First-principles data

formula & system & theory & remark & reaction energy (each species adsorbed separately) [eV] \\
\hline
SiH3Cl(ads) → SiH2Cl(ads) + H(ads) on MoSi2(112) (tetragonal, Si termination, Br precoverage 6.5 nm⁻²) & slab area 1.24 × 10⁻¹⁴ cm² per cell & RPBE//rev-vdW-DF2 & not checked against measurements; the surface itself rearranges; the layer rearranges into a higher form than its reference, and a lower one may exist; the layer has a lower arrangement that the search missed & 0.75 \\
COOH* dissociation to CO2* + H* at the (100) surface of rhodium & - & RPBE//rev-vdW-DF2 & not checked against measurements & 0.18 \\